With PBEsol, we obtain for the band of the Si-O stretch of OH bonded to Hf and Si (one mode per cell) at the reacting site after the step O-H* + HfI4 → O-HfI3* + HI on α-cristobalite SiO2(101) with 4.9 single silanols per nm² (1.6 nm² cell) (remark: the product may have lower forms) a mean length of the stretching bonds of 1.689 Å.